{"formula": "SnSiO4", "sg": "I-4", "xc": "GGA-PBE", "electron effective mass m* [m_0]": 1.35}
{"formula": "CdO₆Si₂Sn", "sg": "C2/c", "case": "biaxial ε_∥ = -1.2%, (001) plane", "xc": "r²SCAN", "electron effective mass m* [m_0]": 1.78}
{"formula": "ZrSiC2", "sg": "P63mc", "case": "-2.25% uniaxial strain along [0001], other dimensions held", "xc": "optB88-vdW", "electron effective mass m* [m_0]": 0.50}
{"formula": "MgO₆Sn₅", "sg": "P4mm", "case": "+1.6% biaxial strain in (001), no Poisson relaxation", "xc": "LDA", "electron effective mass m* [m_0]": 0.34}
{"formula": "HfO₈SiSn₂", "sg": "Pmmm", "case": "biaxial ε_∥ = -2%, (001) plane", "xc": "rSCAN", "electron effective mass m* [m_0]": 0.35}
{"formula": "Cd₂S₃Zn", "sg": "I4̄m2", "case": "+3% uniaxial deformation along [100], cell otherwise fixed", "xc": "GGA-PBEsol", "electron effective mass m* [m_0]": 0.12}
{"formula": "MgZnCl4", "sg": "C2/m", "case": "+1.6% biaxial strain in the (100) plane, other dimensions held", "xc": "PBEsol+D3", "electron effective mass m* [m_0]": 0.41}
{"formula": "Ca₃In₂P₄", "sg": "Pnnm", "xc": "GGA-PBEsol", "electron effective mass m* [m_0]": 0.22}
{"formula": "Se", "sg": "P3₁21", "xc": "r²SCAN+rVV10", "remark": "doubtful: it relaxed to a cell whose proportions differ from the given one's by over 8%", "electron effective mass m* [m_0]": 0.20}
{"formula": "AsGa₂P", "sg": "Cm", "xc": "GLLB-SC", "electron effective mass m* [m_0]": 0.09}
{"formula": "S₄Se₂TiZr₂", "case": "ultrathin sheet", "xc": "r²SCAN", "remark": "doubtful", "electron effective mass m* [m_0]": 0.53}
{"formula": "BaCaSn2O6", "sg": "P4/mmm", "case": "on the lattice of BaPbSn2O6", "xc": "GGA-PBE", "electron effective mass m* [m_0]": 0.15}
{"formula": "MgZn3O4", "sg": "Cc", "xc": "GGA-PBEsol", "electron effective mass m* [m_0]": 0.20}
{"formula": "GeHfN₄Pb₂", "sg": "Cm", "xc": "WC", "electron effective mass m* [m_0]": 0.53}
{"formula": "GaInS₂", "sg": "P6̄m2", "xc": "PBE+D3", "electron effective mass m* [m_0]": 0.15}
{"formula": "BiISe", "sg": "Pnma", "xc": "LDA", "electron effective mass m* [m_0]": 0.24}
{"formula": "zincblende GaP", "case": "-1% [110] uniaxial strain", "experimental value": "GaP (F-43m): electron mass 0.25 m_e (n-type, cyclotron mass, B along [100], pulsed-field cyclotron resonance)", "xc": "GGA-PBEsol", "electron effective mass m* [m_0]": 0.31}
{"formula": "Ag3PS4", "sg": "Pmn21", "case": "+1.2% biaxial strain in the (001) plane", "xc": "GGA-PBEsol", "electron effective mass m* [m_0]": 0.20}
{"formula": "SnGe3SeTe3", "sg": "Cm", "case": "+2% biaxial strain in the (001) plane, other dimensions held", "xc": "GGA-PBE", "remark": "doubtful", "electron effective mass m* [m_0]": 0.22}
{"formula": "InGaAlAs3", "sg": "Cm", "case": "+0.5% uniaxial strain along [001]", "xc": "PBEsol+D3", "electron effective mass m* [m_0]": 0.05}
{"formula": "HfO₄Zr", "sg": "P2₁", "xc": "LDA", "electron effective mass m* [m_0]": 1.29}
{"formula": "Mg₃O₅Zn₂", "sg": "R3̄m", "xc": "GGA-PBEsol", "electron effective mass m* [m_0]": 0.31}
{"formula": "GaO₄P", "sg": "I4̄", "case": "+3.6% uniaxial deformation along [110], cell otherwise fixed", "xc": "r²SCAN", "electron effective mass m* [m_0]": 0.56}
{"formula": "MoO₈TaV", "sg": "Cm", "case": "under 2.5 GPa pressure", "xc": "r²SCAN", "electron effective mass m* [m_0]": 1.19}